When BaSrHfTiO6 (space group F-43m) (+1.2% biaxial strain in the (110) plane) is calculated with PBE, the atomic volume is 13.8 Å³/atom.

When Al3B5P8 (space group No. 156) is calculated with r²SCAN+D3(BJ), the atomic volume is 14.6 Å³/atom.

We ran PBE on ordered Sc0.75In0.25N (space group No. 221) (remark: doubtful: it includes the strain energy of another functional's geometry) and found that its formation enthalpy is -1.54 eV atom⁻¹.

We ran PBEsol on ordered Sn0.25Ge0.5625Si0.1875 (space group No. 156) (-1.5% uniaxial strain along [0001]) and found that its atomic volume is 24.8 Å³/atom.

We ran PBEsol on ZrTiNbN3 (space group Imm2) and found that its average DOS within approximately ±0.2 eV of the Fermi level is 0.402 states/eV per atom.

We ran PBE on InCu2Ag (space group No. 123) and found that its calculated density is 9.122 g/cc, its avg. NN distance rNN is 2.764 Å, its cell length a is 4.227 Å, its c is 3.563 Å and its average nearest-neighbor distance at the 12-coordinate In site is 2.839 Å.

We ran PBEsol on Sn2Cu3Ag3 (space group No. 25) and found that its cell length a is 4.532 Å, its b-axis length is 5.764 Å, its c is 4.939 Å, its calculated density is 9.675 g/cc, its avg. NN distance rNN is 2.735 Å and its distance from copper to the closest atom in its first coordination shell is 2.698 Å.

When ordered YAl0.5In0.5N2 (space group No. 160) is calculated with MACE-MPA-0+D3(BJ) (machine-learned potential), the wavenumber of the lowest-lying optical phonon at the Brillouin zone centre (negative if imaginary) is 83.60 cm^-1.